Relaxed structures from a DFT study of Ba on Hf's site next to interstitial Cu in HfO2 (P21/c)

They can include metastable forms and reference structures, such as a clean host or a free molecule. Learned potentials proposed many of the starting structures, and made any amorphous part.

A periodic cell (BaCuHf47O96, net moment 1 μB), relaxed in HSE06:
145
Lattice="-4.2463 10.3485 -5.2284 4.2463 10.3485 5.2284 11.134 -5.1742 -5.2284" pbc="T T T"
Hf 7.74 7.609 -8.94
O 6.173 6.469 -7.915
O 6.632 3.979 -7.736
O 6.687 9.102 -7.74
O 8.082 1.737 -7.114
O 3.373 6.909 -7.035
O 8.489 6.893 -7.042
Hf 5.103 2.765 -6.787
Hf 0.029 7.941 -6.811
Hf 5.078 8 -6.767
Hf 7.292 0.159 -6.309
Hf 2.228 5.371 -6.324
Hf 7.309 10.578 -6.3
Hf 7.094 5.429 -6.163
O 9.097 -0.808 -6.055
O 8.94 4.6 -6.063
O -1.111 9.5 -6.108
O 3.97 9.533 -6.071
O 3.958 4.308 -6.03
O 9.027 9.459 -6.039
O 0.656 6.488 -5.386
O 10.891 6.549 -5.356
O 0.687 11.657 -5.378
O 10.904 11.676 -5.354
O 10.921 -3.864 -5.312
O 5.756 1.324 -5.335
O 5.643 6.575 -5.266
O 5.735 11.705 -5.321
O 1.227 8.953 -5.241
O 11.13 1.102 -5.075
O 6.218 3.852 -5.094
O 6.242 9.036 -5.116
O 8.11 0.885 -4.444
O 2.962 6.004 -4.435
O -2.118 11.234 -4.37
O 2.938 11.191 -4.44
O 8.028 11.213 -4.438
O 7.976 6.078 -4.345
Hf -0.213 10.09 -4.29
Hf 9.752 10.121 -4.151
Hf 9.819 -0.202 -4.122
Hf 4.63 4.94 -4.094
Hf 9.791 5.023 -4.145
Hf 4.672 10.147 -4.134
Hf 9.773 15.319 -4.138
Hf 11.944 12.699 -3.752
Hf 6.92 2.374 -3.718
Hf 12.071 2.372 -3.661
Hf 1.831 7.523 -3.713
Hf 12.044 7.56 -3.715
Hf 1.798 12.712 -3.693
Hf 6.878 12.728 -3.695
Hf 6.845 7.591 -3.646
O -1.743 8.815 -3.6
O 8.645 3.465 -3.483
O 3.58 8.578 -3.451
O 8.616 -1.73 -3.435
O 3.48 3.435 -3.395
O 8.591 8.633 -3.403
O -1.648 13.832 -3.408
O 3.507 13.78 -3.428
O 8.576 13.829 -3.419
O 0.449 6.224 -2.821
O 0.161 11.608 -2.75
O 10.213 11.615 -2.834
O 5.344 16.769 -2.757
O 5.344 1.256 -2.745
O 10.433 1.271 -2.66
O 5.315 6.409 -2.685
O 10.447 6.447 -2.744
O 0.877 9.187 -2.699
O 5.306 11.599 -2.714
O 5.833 -1.243 -2.558
Cu -2.126 10.405 -2.627
O 0.703 3.816 -2.464
O 5.81 3.905 -2.499
O 10.919 3.927 -2.46
O 5.812 9.113 -2.471
O 10.921 9.094 -2.52
O 0.699 14.265 -2.488
O 5.789 14.265 -2.494
O 2.526 1.695 -1.775
O 7.649 1.745 -1.841
O 12.787 1.703 -1.803
O 2.555 6.899 -1.797
O 7.61 6.927 -1.758
O 12.76 6.897 -1.816
O 2.506 12.055 -1.819
O 7.592 12.097 -1.788
O 2.541 17.24 -1.811
Hf -0.888 2.794 -1.517
Hf 4.26 2.776 -1.534
Hf 9.379 2.816 -1.53
Hf 4.246 7.972 -1.502
Hf 9.342 7.973 -1.529
Hf 4.232 13.134 -1.523
Hf -0.865 13.197 -1.526
Ba -0.929 7.771 -1.44
Hf 6.51 0.218 -1.156
Hf 1.354 0.181 -1.082
Hf 1.43 5.346 -1.068
Hf 6.464 5.38 -1.079
Hf 11.581 5.389 -1.093
Hf 1.326 10.534 -1.096
Hf 6.456 10.57 -1.068
Hf 1.361 15.752 -1.075
O 3.106 4.271 -0.786
O 8.191 4.317 -0.823
O 13.289 4.298 -0.793
O 3.06 9.48 -0.803
O 8.191 9.511 -0.82
O 3.056 14.639 -0.812
O 4.925 6.504 -0.097
O 10.008 6.495 -0.13
O 4.885 11.681 -0.094
O 0.241 3.784 0.1
O 5.398 3.813 0.115
O 10.491 3.847 0.125
O 5.367 9.019 0.13
O 10.47 8.989 0.099
O 0.242 14.218 0.106
O 5.382 14.17 0.118
O 0.201 19.381 0.094
O 0.327 9.153 0.272
O 7.196 6.009 0.826
O 2.264 6.133 0.791
O 12.324 6.057 0.795
O 7.188 11.197 0.833
O 2.113 11.272 0.779
O 2.121 16.445 0.82
Hf 3.843 4.963 1.105
Hf 8.92 4.952 1.08
Hf 3.792 10.143 1.086
Hf 8.915 10.134 1.078
Hf 3.834 15.277 1.073
Hf 6.032 7.541 1.528
Hf 11.141 7.544 1.508
Hf 6.003 12.701 1.558
O 7.773 8.589 1.762
O 2.643 8.658 1.847
O 2.621 13.82 1.824
O 4.485 6.425 2.527
O 4.449 11.565 2.533
O 4.968 9.08 2.745
Hf 3.364 7.988 3.703

A periodic cell (BaCuHf47O96, charge -1), relaxed in HSE06:
145
Lattice="-4.2463 10.3485 -5.2284 4.2463 10.3485 5.2284 11.134 -5.1742 -5.2284" pbc="T T T"
Hf 7.799 7.537 -8.927
O 6.194 6.44 -7.954
O 6.657 3.927 -7.743
O 6.719 9.068 -7.721
O 8.489 1.696 -7.066
O 3.378 6.925 -7.021
O 8.523 6.889 -7.025
Hf 5.108 2.806 -6.758
Hf -0.001 7.963 -6.767
Hf 5.108 7.987 -6.767
O 8.495 12.175 -6.623
Hf 7.342 0.206 -6.309
Hf 2.218 5.396 -6.317
Hf 7.297 5.391 -6.33
Hf 2.225 10.546 -6.32
Hf 7.19 10.59 -6.231
O 3.952 4.35 -6.069
O 9.038 9.497 -6.07
O 9.021 -0.92 -6.013
O 8.89 4.233 -6.032
O -1.135 9.481 -6.026
O 3.949 9.497 -6.02
O 10.797 1.2 -5.511
O 5.765 1.33 -5.353
O 0.644 6.5 -5.36
O 10.905 -3.847 -5.329
O 5.735 6.53 -5.335
O 10.891 6.582 -5.347
O 0.649 11.646 -5.345
O 10.927 11.683 -5.306
O 5.698 11.723 -5.244
O 6.217 3.841 -5.131
O 1.157 8.988 -5.135
O 6.22 9.029 -5.1
O 8.075 0.861 -4.425
O 2.943 6.022 -4.405
O 8.022 6.057 -4.428
O -2.16 11.183 -4.401
O 2.938 11.171 -4.398
O 7.976 11.114 -4.286
Hf 4.676 4.965 -4.15
Hf 9.719 5.005 -4.161
Hf -0.422 10.115 -4.152
Hf 9.822 -0.195 -4.133
Hf 4.657 10.133 -4.098
Hf 9.775 10.155 -4.13
Hf 9.783 15.335 -4.129
Ba 12.08 2.545 -3.786
Hf 6.904 2.374 -3.725
Hf 1.767 7.537 -3.7
Hf 6.874 7.566 -3.694
Hf 12.02 7.565 -3.721
Hf 1.808 12.691 -3.691
Hf 6.885 12.734 -3.676
Hf 12.017 12.71 -3.694
O 3.538 3.402 -3.49
O 8.622 8.612 -3.452
O -1.534 13.672 -3.49
O 8.618 -1.7 -3.408
O 8.603 3.437 -3.442
O -1.64 8.625 -3.43
O 3.498 8.61 -3.391
O 3.52 13.784 -3.426
O 8.621 13.787 -3.446
O 5.331 1.229 -2.758
O 0.22 6.423 -2.776
O 10.433 6.532 -2.767
O 5.321 6.436 -2.722
O 0.221 11.579 -2.719
O 5.313 11.593 -2.685
O 10.417 11.616 -2.731
O 5.34 16.776 -2.735
O 10.271 1.147 -2.555
O 0.705 9.072 -2.561
O 5.812 -1.253 -2.511
O 0.692 3.901 -2.496
O 5.825 3.935 -2.546
O 5.8 9.09 -2.488
O 10.927 9.131 -2.526
O 0.742 14.224 -2.535
O 5.804 14.274 -2.484
O 10.705 4.128 -2.41
Cu -1.731 15.932 -2.387
O 2.546 1.714 -1.825
O 7.57 1.765 -1.782
O 2.493 6.891 -1.756
O 7.643 6.909 -1.819
O 12.745 6.91 -1.82
O 2.538 12.066 -1.8
O 7.606 12.123 -1.757
O 2.537 17.215 -1.815
Hf 4.302 2.745 -1.589
Hf -0.928 7.975 -1.563
Hf 9.37 7.986 -1.555
Hf -0.876 13.134 -1.553
Hf -0.905 2.793 -1.516
Hf 9.334 2.813 -1.517
Hf 4.218 7.969 -1.506
Hf 4.248 13.155 -1.52
Hf 1.384 0.23 -1.072
Hf 1.348 5.333 -1.079
Hf 6.489 5.398 -1.111
Hf 11.551 5.436 -1.073
Hf 1.311 10.56 -1.104
Hf 6.468 10.567 -1.088
Hf 1.35 15.72 -1.079
O 3.155 4.264 -0.931
O 8.175 4.33 -0.797
O 13.315 4.397 -0.807
O 3.018 9.45 -0.766
O 8.196 9.508 -0.844
O 3.064 14.645 -0.802
O 4.901 6.485 -0.116
O 9.995 6.527 -0.118
O 0.02 9.24 -0.136
O 4.915 11.708 -0.106
O 5.48 3.755 0.032
O 0.241 3.805 0.111
O 5.376 9.021 0.106
O 10.489 9.016 0.099
O 0.229 14.226 0.09
O 5.38 14.201 0.122
O 10.488 3.858 0.15
O 0.238 19.388 0.15
O 2.165 5.712 0.814
O 7.179 6.035 0.808
O 12.307 6.063 0.839
O 2.043 11.175 0.824
O 7.185 11.178 0.819
O 2.093 16.398 0.797
Hf 3.944 4.842 0.933
Hf 8.911 4.967 1.089
Hf 8.917 10.121 1.068
Hf 3.844 10.19 1.083
Hf 3.806 15.31 1.089
Hf 11.143 7.57 1.533
Hf 6.039 12.726 1.526
Hf 6.005 7.566 1.561
O 7.777 8.586 1.774
O 2.624 13.806 1.808
O 3.03 8.651 1.935
O 4.447 6.361 2.533
O 4.458 11.611 2.517
O 5.177 9.096 2.827
Hf 3.397 8.067 3.816

A periodic cell (BaCuHf47O96, charge -3), relaxed in HSE06:
145
Lattice="-4.2463 10.3485 -5.2284 4.2463 10.3485 5.2284 11.134 -5.1742 -5.2284" pbc="T T T"
Hf 7.782 7.547 -8.915
O 6.187 6.414 -7.973
O 6.656 3.916 -7.761
O 6.724 9.049 -7.738
O 8.494 1.696 -7.067
O 8.517 6.845 -7.044
O 3.404 6.897 -7.042
O 8.987 11.719 -6.983
Hf 5.093 2.792 -6.782
Hf 0.015 7.978 -6.758
Hf 5.127 8.014 -6.759
Hf 7.336 0.212 -6.309
Hf 2.226 5.392 -6.321
Hf 7.286 5.381 -6.334
Hf 2.231 10.569 -6.302
Hf 7.321 10.656 -6.249
O 3.945 4.325 -6.06
O 9.016 -0.918 -6.03
O 8.881 4.219 -6.022
O -1.136 9.493 -6.023
O 3.903 9.452 -6
O 9.014 9.375 -5.945
O 10.78 1.22 -5.506
O 5.761 1.339 -5.355
O 0.663 6.496 -5.358
O 10.896 -3.863 -5.34
O 5.731 6.52 -5.349
O 10.885 6.58 -5.33
O 0.633 11.672 -5.337
O 11.007 11.654 -5.295
O 5.525 11.652 -5.181
O 6.216 3.838 -5.12
O 1.136 8.992 -5.123
O 6.217 9.022 -5.112
O 8.069 0.86 -4.43
O 2.95 6.018 -4.412
O 8.021 6.069 -4.438
O -2.157 11.204 -4.41
O 2.88 11.158 -4.354
O 8.001 11.096 -4.291
Hf 9.709 5.004 -4.155
Hf 9.812 15.306 -4.162
Hf 9.83 -0.192 -4.131
Hf 4.68 4.957 -4.148
Hf -0.426 10.121 -4.144
Hf 4.655 10.131 -4.101
Hf 9.776 10.118 -4.14
Hf 6.834 12.741 -3.757
Hf 6.93 2.375 -3.691
Ba 12.085 2.527 -3.742
Hf 1.772 7.538 -3.704
Hf 6.869 7.575 -3.701
Hf 12.016 7.557 -3.713
Hf 1.758 12.711 -3.672
Hf 12.029 12.696 -3.7
O 3.523 3.427 -3.458
O 8.607 13.811 -3.468
O 8.618 -1.696 -3.408
O 8.61 3.437 -3.425
O -1.641 8.638 -3.422
O 3.492 8.583 -3.397
O 8.604 8.618 -3.397
O -1.59 13.73 -3.428
O 3.461 13.803 -3.379
O 0.22 6.426 -2.774
O 10.422 6.556 -2.752
O 5.326 1.245 -2.739
O 5.317 6.434 -2.734
O 0.204 11.573 -2.715
O 5.28 11.587 -2.653
O 10.424 11.619 -2.738
O 5.351 16.794 -2.723
O 10.243 1.107 -2.575
O 0.703 9.072 -2.551
O 5.838 -1.243 -2.502
O 0.683 3.889 -2.501
O 5.81 3.927 -2.516
O 5.804 9.092 -2.496
O 10.925 9.127 -2.512
O 0.682 14.233 -2.47
O 5.77 14.274 -2.452
O 10.681 4.19 -2.43
O 2.542 1.716 -1.818
O 7.596 1.737 -1.776
O 2.492 6.901 -1.777
O 7.628 6.9 -1.812
O 12.742 6.909 -1.811
O 2.497 12.1 -1.758
O 7.616 12.105 -1.805
O 2.584 17.224 -1.803
Hf -0.907 2.795 -1.517
Hf 4.281 2.783 -1.542
Hf 9.428 2.781 -1.452
Hf -0.927 7.979 -1.55
Hf 4.217 7.973 -1.512
Hf 9.347 7.997 -1.535
Hf 4.25 13.138 -1.507
Hf -0.92 13.166 -1.509
Hf 1.381 0.233 -1.068
Hf 1.347 5.349 -1.091
Hf 6.464 5.385 -1.09
Hf 11.515 5.47 -1.067
Hf 1.298 10.562 -1.103
Hf 6.473 10.582 -1.1
Hf 1.39 15.706 -1.075
O 3.122 4.266 -0.892
O 13.373 4.346 -0.934
Cu 12.222 2.797 -0.816
O 8.119 4.298 -0.767
O 3.04 9.494 -0.809
O 8.192 9.515 -0.821
O 3.095 14.651 -0.787
O 4.873 6.512 -0.12
O 9.997 6.572 -0.101
O 0.023 9.233 -0.123
O 4.915 11.705 -0.088
O 0.226 3.794 0.095
O 5.393 3.818 0.116
O 5.402 9.046 0.08
O 10.497 9.039 0.114
O 0.273 14.216 0.124
O 5.395 14.191 0.135
O 0.264 19.356 0.118
O 10.33 4.003 0.24
O 2.094 5.76 0.727
O 7.174 6.09 0.78
O 12.34 6.054 0.802
O 7.202 11.207 0.808
O 2.138 16.399 0.814
O 2.027 11.131 0.855
Hf 3.807 4.931 1.066
Hf 8.836 4.984 1.148
Hf 8.938 10.146 1.082
Hf 3.846 10.184 1.068
Hf 3.826 15.301 1.1
Hf 6.035 7.592 1.512
Hf 11.157 7.566 1.536
Hf 6.042 12.724 1.538
O 3.145 8.522 1.781
O 7.807 8.61 1.784
O 2.631 13.787 1.801
O 4.613 6.375 2.499
O 4.455 11.6 2.519
O 5.218 9.115 2.793
Hf 3.592 7.91 3.661

A periodic cell (BaCuHf47O96, net moment 1 μB), relaxed in DD-r2SCAN (22% exact exchange):
145
Lattice="-4.2408 10.328 -5.2028 4.2408 10.328 5.2028 11.0645 -5.164 -5.2028" pbc="T T T"
Hf 7.675 7.6 -8.901
O 6.114 6.463 -7.874
O 6.573 3.993 -7.708
O 6.637 9.089 -7.706
O 7.939 1.827 -7.013
O 3.318 6.924 -6.981
O 8.423 6.884 -7.004
Hf 5.067 2.758 -6.751
Hf 0.009 7.924 -6.776
Hf 5.034 7.983 -6.735
Hf 7.228 0.169 -6.285
Hf 2.197 5.36 -6.294
Hf 7.251 10.555 -6.27
O 9.058 -0.748 -6.067
Hf 7.039 5.418 -6.135
O -1.112 9.501 -6.095
O 3.952 9.541 -6.066
O 3.937 4.325 -6.025
O 8.887 4.605 -6.039
O 8.975 9.456 -6.029
O 0.629 6.48 -5.353
O 10.843 -3.85 -5.282
O 5.692 1.322 -5.299
O 10.815 6.538 -5.324
O 0.664 11.64 -5.348
O 5.684 11.686 -5.29
O 10.826 11.657 -5.32
O 5.596 6.565 -5.238
O 1.21 8.936 -5.218
O 6.174 3.841 -5.075
O 6.2 9.015 -5.095
O 11.062 1.102 -5.042
O 8.032 0.857 -4.399
O 2.921 5.975 -4.398
O 2.896 11.149 -4.4
O 7.958 11.167 -4.397
O 7.908 6.043 -4.303
Hf -0.224 10.073 -4.271
O -2.128 11.205 -4.346
Hf 9.755 -0.194 -4.101
Hf 4.596 4.935 -4.074
Hf 9.729 5.013 -4.124
Hf 4.639 10.132 -4.113
Hf 9.691 10.099 -4.134
Hf 9.71 15.299 -4.118
Hf 6.87 2.374 -3.702
Hf 1.81 7.513 -3.694
Hf 11.969 7.549 -3.695
Hf 1.777 12.69 -3.675
Hf 6.834 12.707 -3.676
Hf 11.863 12.688 -3.723
Hf 12 2.372 -3.644
Hf 6.797 7.579 -3.629
O -1.748 8.797 -3.588
O 8.605 3.436 -3.484
O 3.564 8.545 -3.453
O 8.583 -1.753 -3.449
O 3.468 3.407 -3.4
O 8.552 8.592 -3.404
O 3.494 13.732 -3.429
O -1.637 13.789 -3.409
O 8.544 13.775 -3.426
O 0.439 6.21 -2.804
O 10.147 11.574 -2.813
O 5.303 1.253 -2.726
O 5.273 6.396 -2.668
O 10.38 6.432 -2.724
O 0.861 9.168 -2.685
O 0.143 11.581 -2.734
O 5.266 11.576 -2.694
O 5.303 16.735 -2.737
O 10.364 1.267 -2.643
Cu -2.12 10.388 -2.615
O 5.802 -1.236 -2.55
O 0.698 3.813 -2.458
O 5.779 3.901 -2.492
O 10.862 3.922 -2.454
O 5.78 9.1 -2.465
O 10.865 9.079 -2.514
O 0.695 14.24 -2.479
O 5.758 14.24 -2.487
O 2.496 1.713 -1.753
O 12.704 1.721 -1.774
O 7.587 1.768 -1.811
O 2.522 6.909 -1.77
O 12.67 6.917 -1.778
O 2.471 12.053 -1.791
O 7.538 12.097 -1.759
O 2.506 17.23 -1.776
O 7.549 6.937 -1.728
Hf -0.89 2.794 -1.51
Hf 4.236 2.769 -1.526
Hf 9.327 2.809 -1.521
Hf 4.222 7.956 -1.493
Hf 9.292 7.956 -1.521
Hf 4.205 13.108 -1.514
Hf -0.865 13.167 -1.521
Ba -0.951 7.735 -1.429
Hf 6.474 0.218 -1.153
Hf 1.342 0.184 -1.077
Hf 1.419 5.335 -1.063
Hf 6.427 5.368 -1.074
Hf 11.516 5.377 -1.088
Hf 1.312 10.507 -1.09
Hf 6.42 10.549 -1.063
Hf 1.346 15.721 -1.064
O 3.106 4.287 -0.803
O 8.163 4.334 -0.837
O 13.235 4.318 -0.812
O 3.057 9.484 -0.816
O 8.161 9.513 -0.833
O 3.051 14.637 -0.822
O 4.895 6.496 -0.091
O 9.948 6.489 -0.122
O 4.853 11.664 -0.089
O 0.242 3.779 0.093
O 5.379 3.805 0.11
O 10.445 3.84 0.119
O 5.346 9.001 0.125
O 10.427 8.976 0.091
O 5.362 14.144 0.112
O 0.247 14.188 0.1
O 0.204 19.343 0.092
O 0.327 9.129 0.259
O 7.145 5.975 0.845
O 12.24 6.019 0.815
O 2.247 6.104 0.807
O 2.087 11.228 0.799
O 7.136 11.151 0.849
O 2.093 16.398 0.862
Hf 8.88 4.948 1.076
Hf 3.833 4.958 1.1
Hf 3.778 10.128 1.084
Hf 8.873 10.119 1.074
Hf 3.82 15.25 1.071
Hf 6.005 7.531 1.521
Hf 11.086 7.536 1.498
Hf 5.976 12.681 1.547
O 7.754 8.549 1.735
O 2.649 8.622 1.821
O 2.628 13.768 1.793
O 4.464 6.413 2.522
O 4.425 11.546 2.528
O 4.956 9.068 2.727
Hf 3.359 7.972 3.686

A periodic cell (BaCuHf47O96, charge -1), relaxed in DD-r2SCAN (22% exact exchange):
145
Lattice="-4.2408 10.328 -5.2028 4.2408 10.328 5.2028 11.0645 -5.164 -5.2028" pbc="T T T"
Hf 7.729 7.529 -8.879
O 6.128 6.424 -7.91
O 6.601 3.921 -7.709
O 6.663 9.055 -7.685
O 8.407 1.716 -7.01
O 3.32 6.933 -6.967
O 8.439 6.9 -6.967
Hf 5.059 2.798 -6.722
Hf -0.026 7.947 -6.73
Hf 5.058 7.97 -6.73
O 8.428 12.163 -6.571
Hf 7.281 0.203 -6.277
Hf 2.183 5.383 -6.284
Hf 7.232 5.379 -6.297
Hf 2.188 10.524 -6.286
Hf 7.131 10.567 -6.198
O 3.926 4.365 -6.056
O 8.982 9.498 -6.05
O 8.971 -0.894 -6.004
O 8.833 4.248 -6.022
O -1.134 9.49 -6.011
O 3.92 9.5 -6.005
O 10.72 1.205 -5.471
O 10.825 -3.835 -5.293
O 5.71 1.331 -5.318
O 0.615 6.49 -5.325
O 5.677 6.521 -5.301
O 10.813 6.569 -5.31
O 0.621 11.629 -5.309
O 10.849 11.662 -5.274
O 5.645 11.702 -5.214
O 6.172 3.832 -5.107
O 1.137 8.969 -5.111
O 6.174 9.009 -5.078
O 8.002 0.839 -4.382
O 2.896 5.988 -4.361
O 7.945 6.023 -4.383
O -2.182 11.14 -4.351
O 2.889 11.127 -4.351
O 7.906 11.073 -4.245
Hf 9.759 -0.187 -4.111
Hf 4.637 4.959 -4.125
Hf 9.655 5 -4.138
Hf -0.435 10.099 -4.126
Hf 4.618 10.116 -4.074
Hf 9.711 10.137 -4.106
Hf 9.722 15.307 -4.111
Ba 12.02 2.56 -3.769
Hf 6.852 2.372 -3.704
Hf 1.743 7.526 -3.679
Hf 11.945 7.549 -3.698
Hf 6.823 7.556 -3.673
Hf 1.782 12.67 -3.669
Hf 6.837 12.714 -3.659
Hf 11.942 12.688 -3.673
O 3.522 3.376 -3.487
O -1.527 13.623 -3.486
O 8.581 13.739 -3.451
O 8.575 -1.718 -3.409
O 8.56 3.41 -3.441
O -1.63 8.585 -3.43
O 3.482 8.571 -3.39
O 8.578 8.576 -3.449
O 3.503 13.734 -3.423
O 0.202 6.41 -2.751
O 5.287 1.226 -2.734
O 5.276 6.422 -2.699
O 10.363 6.517 -2.744
O 0.202 11.553 -2.695
O 5.269 11.57 -2.665
O 10.347 11.59 -2.709
O 5.294 16.742 -2.713
O 5.777 -1.248 -2.502
O 10.21 1.147 -2.54
O 0.682 3.899 -2.486
O 5.791 3.93 -2.532
O 0.698 9.058 -2.548
O 5.765 9.077 -2.479
O 10.869 9.112 -2.517
O 0.73 14.195 -2.52
O 5.77 14.249 -2.476
O 10.64 4.125 -2.399
Cu -1.75 15.914 -2.38
O 2.509 1.74 -1.791
O 7.511 1.78 -1.753
O 7.579 6.919 -1.786
O 12.655 6.924 -1.785
O 2.498 12.07 -1.759
O 2.496 17.209 -1.779
O 2.456 6.902 -1.722
O 7.544 12.124 -1.73
Hf 4.272 2.742 -1.574
Hf -0.933 7.957 -1.552
Hf -0.907 2.786 -1.506
Hf 9.28 2.805 -1.507
Hf 4.192 7.952 -1.493
Hf 9.315 7.968 -1.542
Hf -0.881 13.105 -1.539
Hf 4.222 13.125 -1.508
Hf 1.37 0.234 -1.058
Hf 1.334 5.323 -1.071
Hf 6.446 5.387 -1.102
Hf 11.485 5.423 -1.067
Hf 1.298 10.535 -1.095
Hf 6.429 10.544 -1.081
Hf 1.338 15.684 -1.07
O 3.15 4.286 -0.941
O 8.166 9.515 -0.856
O 8.139 4.342 -0.805
O 13.265 4.409 -0.843
O 3.017 9.459 -0.779
O 3.065 14.643 -0.817
O 4.866 6.479 -0.105
O 9.935 6.516 -0.108
O 0.012 9.222 -0.139
O 4.877 11.684 -0.095
O 5.452 3.749 0.035
O 0.24 3.797 0.107
O 10.438 3.849 0.145
O 5.362 9.005 0.1
O 10.439 8.995 0.096
O 0.229 14.193 0.089
O 5.359 14.169 0.118
O 0.241 19.347 0.145
O 2.136 5.679 0.832
O 7.124 6.004 0.831
O 7.135 11.14 0.835
O 2.065 16.34 0.82
Hf 3.924 4.836 0.939
O 12.231 6.025 0.853
O 2.006 11.101 0.864
Hf 8.866 4.961 1.088
Hf 8.872 10.105 1.068
Hf 3.83 10.165 1.089
Hf 3.789 15.283 1.087
Hf 11.088 7.557 1.527
Hf 6.008 12.705 1.522
Hf 5.966 7.557 1.555
O 7.749 8.551 1.751
O 2.631 13.748 1.775
O 3.092 8.548 1.873
O 4.431 6.335 2.535
O 4.433 11.589 2.515
O 5.164 9.099 2.813
Hf 3.398 8.042 3.793

A periodic cell (BaCuHf47O96, charge -3), relaxed in DD-r2SCAN (22% exact exchange):
145
Lattice="-4.2408 10.328 -5.2028 4.2408 10.328 5.2028 11.0645 -5.164 -5.2028" pbc="T T T"
Hf 7.712 7.539 -8.873
O 6.12 6.402 -7.932
O 6.601 3.912 -7.731
O 6.669 9.04 -7.707
O 8.412 1.717 -7.016
O 3.349 6.904 -6.994
O 8.434 6.854 -6.993
O 8.926 11.702 -6.954
Hf 5.044 2.787 -6.748
Hf -0.01 7.962 -6.726
Hf 5.079 8 -6.728
Hf 7.276 0.21 -6.281
Hf 2.19 5.38 -6.291
Hf 7.221 5.371 -6.305
Hf 2.193 10.548 -6.272
Hf 7.265 10.64 -6.221
O 8.965 -0.893 -6.026
O 8.824 4.234 -6.014
O 3.918 4.34 -6.048
O -1.134 9.507 -6.015
O 3.87 9.452 -5.986
O 8.958 9.371 -5.928
O 10.703 1.226 -5.473
O 10.815 -3.853 -5.312
O 5.707 1.341 -5.323
O 0.633 6.488 -5.326
O 5.674 6.514 -5.318
O 10.808 6.568 -5.297
O 10.927 11.634 -5.268
O 0.605 11.657 -5.304
O 5.47 11.634 -5.156
O 6.171 3.831 -5.1
O 1.116 8.974 -5.103
O 6.172 9.007 -5.094
O 8 0.841 -4.395
O 2.901 5.986 -4.37
O 7.947 6.039 -4.398
O -2.18 11.162 -4.368
O 2.833 11.118 -4.311
O 7.934 11.062 -4.257
Hf 9.771 -0.182 -4.113
Hf 4.641 4.954 -4.126
Hf 9.645 4.998 -4.135
Hf -0.439 10.108 -4.123
Hf 4.614 10.115 -4.08
Hf 9.713 10.101 -4.12
Hf 9.75 15.279 -4.146
Hf 6.878 2.374 -3.676
Ba 12.039 2.544 -3.738
Hf 1.746 7.529 -3.685
Hf 11.943 7.541 -3.695
Hf 6.817 7.567 -3.684
Hf 1.732 12.693 -3.654
Hf 6.783 12.721 -3.744
Hf 11.953 12.675 -3.683
O 3.508 3.4 -3.462
O 8.562 13.769 -3.47
O 8.575 -1.707 -3.411
O 8.566 3.414 -3.427
O 3.476 8.545 -3.397
O -1.632 8.6 -3.428
O 8.56 8.583 -3.396
O -1.579 13.678 -3.431
O 3.445 13.754 -3.381
O 0.2 6.414 -2.756
O 5.28 1.244 -2.719
O 5.271 6.422 -2.714
O 10.352 6.54 -2.731
O 0.185 11.549 -2.695
O 10.354 11.594 -2.721
O 5.306 16.762 -2.705
O 10.187 1.113 -2.566
O 5.236 11.564 -2.638
O 5.802 -1.235 -2.497
O 0.673 3.889 -2.496
O 5.777 3.924 -2.509
O 0.694 9.06 -2.544
O 5.768 9.08 -2.491
O 10.868 9.108 -2.507
O 0.672 14.204 -2.462
O 10.622 4.181 -2.422
O 5.737 14.252 -2.448
O 2.503 1.746 -1.787
O 7.539 1.751 -1.754
O 7.563 6.912 -1.781
O 12.657 6.917 -1.785
O 7.555 12.105 -1.779
O 2.539 17.225 -1.766
O 2.449 6.919 -1.74
O 2.458 12.105 -1.721
Hf -0.909 2.787 -1.513
Hf 4.252 2.781 -1.533
Hf -0.932 7.962 -1.544
Hf 4.19 7.957 -1.501
Hf 9.292 7.981 -1.525
Hf -0.923 13.135 -1.502
Hf 4.223 13.11 -1.5
Hf 9.373 2.775 -1.449
Hf 1.368 0.238 -1.061
Hf 1.331 5.338 -1.087
Hf 6.42 5.375 -1.084
Hf 11.447 5.458 -1.065
Hf 1.287 10.539 -1.099
Hf 6.434 10.561 -1.099
Hf 1.376 15.669 -1.07
O 13.306 4.339 -0.962
O 3.122 4.298 -0.916
Cu 12.166 2.79 -0.809
O 8.082 4.309 -0.781
O 3.037 9.503 -0.824
O 8.163 9.524 -0.838
O 3.097 14.653 -0.809
O 4.836 6.504 -0.113
O 9.934 6.56 -0.095
O 0.016 9.218 -0.131
O 4.879 11.682 -0.083
O 0.223 3.783 0.084
O 5.365 3.812 0.113
O 5.389 9.031 0.068
O 10.447 9.019 0.107
O 0.274 14.185 0.118
O 5.372 14.159 0.127
O 0.263 19.318 0.108
O 10.28 3.998 0.229
O 2.052 5.71 0.748
O 12.267 6.026 0.807
O 7.117 6.057 0.799
O 7.151 11.167 0.822
O 2.107 16.341 0.834
O 1.995 11.064 0.885
Hf 3.786 4.93 1.065
Hf 8.794 4.98 1.141
Hf 8.893 10.13 1.077
Hf 3.834 10.163 1.068
Hf 3.809 15.276 1.093
Hf 5.996 7.584 1.5
Hf 11.103 7.556 1.526
Hf 6.013 12.705 1.528
O 3.204 8.441 1.717
O 7.78 8.574 1.755
O 2.639 13.73 1.763
O 4.602 6.347 2.494
O 4.432 11.58 2.511
O 5.2 9.118 2.772
Hf 3.593 7.889 3.637
